At the HSE06 level, the V$_\text{Ba}$ defect in Ba2 O5 W1 (#62) (4c (0.02, 0.25, 0.21)) shows a transition level (0/2-) above E$_{v}$ of 1.13 eV and a transition level (0/2-) below E$_{c}$ of 3.18 eV.

At the r2SCAN level, the (100) surface plane of potassium tetrafluorocuprate(II) (#64) (outermost layer F, subsurface K) shows a filled surface-state level above E$_{v}$ of 0.10 eV and an isotropic surface stress f (tensile positive) of 0.4 N/m.

According to DD-RSH-CAM, Se vacancy in CdInPSe (R3m) has a transition level (2+/0) above E$_{v}$ of 0.93 eV and a transition level (2+/0) below E$_{c}$ of 0.63 eV.

According to r²SCAN with HSE06 band edges, interstitial O in LaSbO4 (P21/c) (in the growth that favours it most) has a formation energy with the Fermi level at midgap of 1.98 eV.

At the r²SCAN+U level, Hf1 Mn1 O8 Sb2 (010) (#65) (outermost layer 2 O, subsurface MnHfSb$_{2}$O$_{4}$) shows a calculated electronic band gap of the surface of 0.76 eV.

At the r2SCAN level, lead tellurite (110) (#76) (outermost layer a half layer of Pb$_{2}$Te$_{2}$, subsurface O, from the bulk band edges) shows a conduction band minimum below the vacuum level of 2.2 eV.

According to r2SCAN, Co2 Hf1 Si2 (001) (#139) (outermost layer a half layer of Hf, subsurface Si) has an outward displacement of the outermost Hf atoms relative to the slab centre of -0.51 Å.

At the r2SCAN level, the (100) surface of MgZn3Se4 (P-43m) (ending in half a plane of Zn over 2 Se) shows an isotropic surface stress f (tensile positive) of -0.3 N/m.